DFT results

| compound | space group | case | functional | work function [eV] |
|---|---|---|---|---|
| Ag2PdO3 | #155 | (01-18)-oriented surface | r²SCAN | 5.64 |
| Ni2HgCd | #43 | (110)-oriented surface | r²SCAN | 4.20 |
| LiPdGa2 | #225 | (110)-oriented surface | r²SCAN | 3.68 |
| Sr3RuO5 | #127 | (100)-oriented surface | r²SCAN | 3.24 |
| Zr2Al5Si | P21/m | (012) surface | r²SCAN | 4.35 |
| Ir3ZnGa4 | #118 | (112)-oriented surface | r²SCAN | 4.67 |
| HfZnAl2 | P4/mmm | (111) surface | r²SCAN | 4.53 |
| KIrO2 | #166 | (0001)-oriented surface | r²SCAN | 2.00 |